First-principles data

α-YC2(001) slab, 9.2-Å-thick slab by HSE06 hybrid DFT => electron work function 4.11 eV
orthorhombic Ag2S(100) slab (#19), 8.8-Å-thick slab by rMS-RPBEl (remark: doubtful: it includes the strain energy of another functional's geometry) => surface energy γ -0.18 J/m^2
tetragonal CrPO5 (#85), two-dimensional crystal, layer number N = 1 by DFT-LDA => net magnetization 0.14 μ_B/atom
monoclinic LaBrI2 (#11), neutral vacancy on the lanthanum sublattice, 32 atoms/cell by r2SCAN meta-GGA => cell spin magnetic moment 3 μB, largest atomic spin magnetic moment 0.386 μB
RhAu2Bi4 (C2/m), neutral Bi-on-Rh antisite, 28-atom cell by GGA-PBEsol => N(E) within ~0.4 eV of EF 0.476 states/eV per atom
InSbTe4 (C2/m), (010) surface, 4.3 Å film by HSE06 hybrid DFT (remark: doubtful: this k-mesh is coarse for a metal) => VBM depth below vacuum 4.49 eV
orthorhombic Zr5Sc3Si (#42) by MS-B86bl (remark: doubtful: it includes the strain energy of another functional's geometry) => enthalpy of mixing ΔH_mix from the I4/mmm end members Sc8Si and Zr8Si 10.34 meV atom⁻¹
rhombohedral Nb6Cu7(10-11) slab (#166), 12.6-Å-thick slab by HISS => electron work function 3.82 eV